Crystal	System	Method	Remark	Mean reaction energy (from zero up to this coverage) [eV]
initially clean GaAs(110) after adsorption of 3.0 Br atoms per nm²	reaction HBr(g) → Br(surface) + 1/2 H2(g), 1.35 nm² cell	r²SCAN+rVV10	this method missed its lab check on metals; a rebuilt layer, which a real surface needn't reach	-1.22